First-principles data

third transition state in the aqueous cleavage of the Si-O bond of Si(OSiH3)2F-OSiH3 (a cluster model of SiO2) by F⁻, 3 further explicit waters, etchant at 1 mol/L, associative path; at this point: 3 H transfers by B3LYP-D4/C-PCM => Si–O(leaving group) distance 1.826 Å, absolute value of the imaginary frequency 586 cm^-1
first transition state in the aqueous cleavage of the Si-O bond of Si(OSi(OH)3)F2-OSi(OH)3 (a cluster model of SiO2) by OH⁻, 3 further explicit waters, etchant at 1 mol/L, associative path; at this point: Si-O forms and H transfer by B3LYP-D4/C-PCM => Si–O(leaving group) distance 1.641 Å, absolute value of the imaginary frequency 331 cm^-1, d(Si–O) of the forming bond 1.971 Å, angle of the bond being formed to the leaving-group bond 88 deg